r²SCAN predicts that HfZrSi4C6 (Cm) has an onset of strong absorption (10 per μm) of 2.511 eV, a reflectance at 589 nm of 32.87 %, a refractive index at 589 nm of 3.683, an extinction coefficient at 589 nm of 0.123, a refractive index at 193 nm of 2.002 and an extinction coefficient at 193 nm of 1.427.